| crystal | case | method | remark | Bader charge of the reacting Ru atom at the transition state [e] | Bader charge of the reacting Hf atom at the transition state [e] | Bader charge of the reacting N atom at the transition state [e] |
|---|---|---|---|---|---|---|
| bare Ru(0001) | reaction Hf(NMe2)4 → Hf(NMe2)3* + NMe2* (Hf(NMe2)4 = tetrakis(dimethylamido)hafnium) at a full inhibitor layer of ethanol (bound by EtOH → C2H5O* + ½ H2; 5.7 per nm²), less one molecule per cell,, 1.57 nm² cell | r2SCAN+rVV10 | an unconfirmed saddle; the inhibitors move aside, over an unknown barrier | 0.20 | 2.49 | -1.08 |